DFT results

## monoclinic (P21/c) HfO2 with Nd on 6.25% of the cation sites and compensating vacancies on 1.56% of the O sites, stress-free, one quasi-random Hf30Nd2O63 cell
r2SCAN+rVV10 results
mean Born dynamical charge of Nd: 4.13 e
mean Born dynamical charge of Hf: 5.11 e
mean Born dynamical charge of O: -2.57 e